CdZnSe2 (P-4m2) by r²SCAN+rVV10 -> calculated density 5.52 g/cc, formation energy with respect to competing phases 14 meV atom⁻¹, energy of cohesion 2.87 eV atom⁻¹